Calculated properties

compound  case  theory  remark  initial-state ⟨EB(defect) − EB(no defect)⟩ for the O 1s level of the same atoms [eV]
amorphous InGaZnO4  12 O atoms (those within 4 Å of the defect) at interstitial H (charge -1; as H on metal; nearest metals Ga at 1.8 Å, In at 2.0 Å, Zn at 2.3 Å, Ga at 2.9 Å and In at 3.2 Å)  DFT (r2SCAN)  not checked against measurements; a learned potential made the glass; usually not the lowest form at this charge; includes a lasting rearrangement of the glass; without the cell's charged background, about 0.2 eV higher per unit of positive charge  -0.19